crystal & case & theory & remark & initial-state Si 2p binding energy shift relative to the same atom in the defect-free structure [eV] & final-state (screening) contribution to the Si 2p binding energy shift relative to the same atom in the defect-free structure [eV] \\
\hline
epi-Si0.5Ge0.5 on (001) Si with no strain relaxation & Si atom (bonded to 2 Si at 2.33 to 2.36 Å and 2 Ge at 2.39 to 2.43 Å; 3.9 Å from the defect's centre; 4.9 Å into the Si0.5Ge0.5 from the interface) at a Si vacancy (charge -1; spin moment 1 μB; 7.7 Å into the Si0.5Ge0.5 from the interface) in a stack & PBEsol ΔSCF on HSE06 geometries & atoms' shifts narrowly missed their lab check; one small model of the interface; the frozen core made Si's shifts 12% too large in test molecules & -0.26 & -0.09 \\
SiO2 film on (11-20)-oriented 4H-SiC & Si atom (bonded to 1 O at 1.83 Å and 3 C at 1.85 to 1.86 Å; 1.9 Å from the defect's centre; 2.3 Å into the 4H-SiC from the interface) at a C vacancy (charge +1; spin moment 1 μB; 2.2 Å into the 4H-SiC from the interface) in a stack & PBEsol ΔSCF on HSE06 geometries & atoms' shifts narrowly missed their lab check; one small model of the interface; atoms move off their sites; the frozen core made Si's shifts 12% too large in test molecules & 1.32 & 0.05 \\